First-principles data

| crystal | system | functional | remark | result |
|---|---|---|---|---|
| TiN(111) with a full layer of O in place of the next N layer, with adsorbed H$_2$O | 1.08 intact molecules per nm² | RPBE | not checked against measurements; an idealized termination | E$_{ads}$ (negative for stable adsorption) 0.08 eV |
| ClF3 adsorbed on fluorinated monoclinic HfO2(-111), with 18.3 F per nm² | coverage 0.76 per nm², intact | RPBE-D3//r2SCAN+rVV10 | not checked against measurements; partly dissociated, with a bond stretched by over 18%; the surface is metastable, as it has a lower form; a bond of the surface opens | E$_{ads}$ (negative for stable adsorption) -0.38 eV |
| HMe-amd adsorbed on Al/Sc-terminated Al3Sc(111) | HMe-amd: N,N'-dimethylacetamidine | RPBE//rev-vdW-DF2 | the same calculation in rev-vdW-DF2 missed its lab check | adsorption energy (negative values indicate binding) -0.23 eV; formation energy referenced to gas-phase CH$_4$, NH$_3$ and H$_2$ 5.09 eV |
| HfCp2Me2 adsorbed on bare monoclinic WO3(001) | 0.92 intact molecules per nm² | rev-vdW-DF2//r2SCAN+rVV10 | not checked against measurements; at best metastable, as a reacted form is lower in r2SCAN+rVV10 | E$_{ads}$ (negative for stable adsorption) -0.91 eV |
| BH$_2$F/Mo(111) | - | rev-vdW-DF2 | this method missed its lab check | adsorption energy (negative values indicate binding) -1.95 eV; formation energy referenced to gas-phase BH$_3$, HF and H$_2$ -3.38 eV |
| EtOH adsorbed on a free monolayer of h-BN | 0.74 intact molecules per nm² | ωB97M-V//r2SCAN+rVV10 | not checked against measurements | E$_{ads}$ (negative for stable adsorption) -0.30 eV |
| EtCpH adsorbed on Al/Co-terminated CoAl(110) | EtCpH: 1-ethylcyclopentadiene | RPBE//rev-vdW-DF2 | the same calculation in rev-vdW-DF2 missed its lab check | adsorption energy (negative values indicate binding) -0.30 eV; reaction energy of formation from gaseous CH$_4$ and gaseous H$_2$ 7.65 eV |
| AlH$_2$(acac)/Ir(111) | acac: acetylacetonate | optB88-vdW//rev-vdW-DF2 | the same calculation in rev-vdW-DF2 missed its lab check; a bond is so stretched that an adsorbate may be little more than its pieces | adsorption energy (negative values indicate binding) -3.71 eV; energy of formation from Al(s), CH$_4$(g), H$_2$O(g) and H$_2$(g) 0.18 eV |
| Si$_2$Cl$_6$ on low-cristobalite SiO$_2$(101) with OSiMe3 and OH densities of 2.4 and 2.4 per nm², respectively | 0.61 intact molecules per nm² | HSE06-D3//r2SCAN+rVV10 | not checked against measurements; distant slab atoms move, so it may depend on the cell's size; one of several forms of this termination | E$_{ads}$ (negative for stable adsorption) -0.63 eV |
| AlCl3 on beta-Si3N4 (10-10) having 4.5 NH2/nm² plus 4.5 NH/nm² | coverage 0.76 × 10¹⁴ cm⁻², molecular state | RPA+rSE@PBEsol//r2SCAN+rVV10 | not checked against measurements; counts from the monomer, though the vapour can be largely dimers | E$_{ads}$ (negative for stable adsorption) -2.57 eV |
| Ru(PhEt)(chd) adsorbed on Ru(0001) precovered with 7.5 O per nm² | 1.59 nm² cell, PhEt: ethylbenzene, chd: 1,3-cyclohexadiene | rev-vdW-DF2 | this method missed its lab check on clean surfaces | adsorption energy (negative values indicate binding) -1.52 eV; shift in adsorption energy vs. the clean surface (positive if weaker) 0.42 eV |
| SiH$_3$OC(CF$_3$)(CHC(CF$_3$)(O))/Rh(211) | - | r2SCAN+rVV10//rev-vdW-DF2 | the same calculation in rev-vdW-DF2 missed its lab check; some starts fell apart, so it may be short-lived; the slab's lower magnetic state isn't used | adsorption energy (negative values indicate binding) -3.01 eV; formation energy against H$_2$O(g), CH$_4$(g), SiH$_4$(g), HF(g) and H$_2$(g) 7.30 eV |